Computed values

[HSE06] Ba3 Dy4 O9 (R-3c) (remark: 4f levels left out): calculated least direct gap = 5.29 eV
[HSE06] KNaCdTe2 (Cccm): calculated least direct gap = 2.20 eV
[HSE06] Cs1 Se4 Sn1 V1 (P21): calculated least direct gap = 1.92 eV
[HSE06] Li3AlN2 (Ibam): calculated least direct gap = 4.74 eV; vs measured: Li3AlN2 (Ia-3): band gap 4.4 eV (direct)